Calculated properties

| Formula | Space group | Case | Theory | Remark | Result |
|---|---|---|---|---|---|
| tetragonal Al5P2As3 | No. 119 | under an applied pressure of 1.5 GPa | WC | - | volume 21.5 Å³ per atom |
| CaIr2SiGe | I4mm | - | DFT-HSE06 | - | volume 17.2 Å³ per atom |
| monoclinic SbAs3O2S4 | No. 8 | - | HSE06+D3(BJ) | - | formation energy -0.41 eV per atom |
| Sc2PBi | P63/mmc | - | DFT (LDA) | doubtful: it relaxed to a cell whose proportions differ from the given one's by over 8% | formation energy -1.20 eV per atom |
| cubic Fe2NiSn | No. 216 | - | PET-OMat-S (machine-learned potential) | without LO-TO splitting | highest zone-center phonon 234 cm⁻¹ |
| tetragonal Mg2HfZr7Zn2 | No. 107 | - | DFT-PBEsol | - | bulk modulus 79 GPa |
| tetragonal NiFe2ZnN | No. 123 | - | N12 | - | volume 10.3 Å³ per atom |
| Sr4SnTe5 | I4/mmm | - | DFT-r2SCAN | - | lowest optical phonon at the zone centre (negative if imaginary) -73.93 cm⁻¹ |
| In3Al2N4As | R3m | -1% biaxial strain in the (10-10) plane | DFT-r2SCAN | without LO-TO splitting | highest zone-center phonon 743 cm⁻¹ |
| tetragonal TiSi3C4 | No. 115 | - | GFN1-xTB (tight binding) | - | bulk modulus 185 GPa |
| cubic Zr6RhSn | No. 200 | - | r2SCAN+D3(BJ)+SOC | - | formation energy -0.39 eV per atom |
| tetragonal PbHg3S4 | No. 121 | - | DFT-HSE06 | - | formation energy -0.26 eV per atom |